Simulation summary

Formula & Method & C-N distance in the transition state (breaking bond) [Å] & Magnitude of the transition state's imaginary frequency (rigid slab) [cm-1] & Net Bader charge on the adsorbate in the transition state [e] & Zero-point correction to the forward barrier [eV] \\
\hline
elementary step CH$_{3}$N(CH)CHC(CH$_{2}$)O* → CH$_{3}$NCHC(CH$_{2}$)O* + CH* over (Ni,Si)-terminated NiSi(010) indexed with b < a < c & rev-vdW-DF2 & 2.34 & 312 & -2.94 & -0.14 \\